Compound	Symmetry	Case	Theory	Result	experiment
LiNbO2	P63/mmc	no spin	r2SCAN	D_calc 5.75 g/cm^3; cohesive energy per atom 6.03 eV atom⁻¹	-
rhombohedral Cr₂Ru₂Ge	R3̄m	-	PBEsol	D_calc 9.93 g/cm^3; density of states at the Fermi energy 0.30 per eV per atom	-
trigonal Sr₃Ca₅Ni	P3m1	nonmagnetic calculation	r2SCAN	D_calc 2.24 g/cm^3; cohesive energy per atom 2.27 eV atom⁻¹; density of states at the Fermi energy 0.862 per eV per atom	-
Tl2Cd3Te4	P-4m2	-	r2SCAN+rVV10	D_calc 6.77 g/cm^3; energy relative to competing phases 29 meV atom⁻¹; cohesive energy per atom 2.50 eV atom⁻¹	-
cubic Cs₂LiScI₆	Fm3̄m	-	r2SCAN+rVV10	D_calc 4.54 g/cm^3; energy relative to competing phases 10 meV atom⁻¹; cohesive energy per atom 3.20 eV atom⁻¹	-
brezinaite (Cr₃S₄)	C2/m	-	r2SCAN+rVV10	D_calc 4.07 g/cm^3; energy relative to competing phases -5 meV atom⁻¹; cohesive energy per atom 4.39 eV atom⁻¹; density of states at the Fermi energy 0.19 per eV per atom	density = 4.16 g/cm³
RbOs2O6	Fd-3m	-	r2SCAN+rVV10	D_calc 7.29 g/cm^3; energy relative to competing phases 5 meV atom⁻¹; cohesive energy per atom 5.26 eV atom⁻¹; density of states at the Fermi energy 0.24 per eV per atom	-
hexagonal GdZnSi	P6₃/mmc	-	r2SCAN	D_calc 6.95 g/cm^3; cohesive energy per atom 4.07 eV atom⁻¹; density of states at the Fermi energy 0.50 per eV per atom	-
Sc4P	Pbcm	-	r2SCAN	D_calc 3.17 g/cm^3; energy relative to competing phases 73 meV atom⁻¹; cohesive energy per atom 4.54 eV atom⁻¹; density of states at the Fermi energy 0.73 per eV per atom	-
AgNbO3	R-3	-	r2SCAN+U	D_calc 6.12 g/cm^3; energy relative to competing phases 11 meV atom⁻¹	AgNbO3 (perovskite type): density = 6.782 g/cm³ (X-ray cell volume)
tetragonal VFe	P4/nmm	-	r2SCAN	D_calc 7.08 g/cm^3; energy relative to competing phases 1 meV atom⁻¹; cohesive energy per atom 4.78 eV atom⁻¹; density of states at the Fermi energy 0.74 per eV per atom	-
NbSiAs	P4/nmm	-	r2SCAN	D_calc 6.69 g/cm^3; energy relative to competing phases -73 meV atom⁻¹; cohesive energy per atom 5.30 eV atom⁻¹; density of states at the Fermi energy 0.18 per eV per atom	-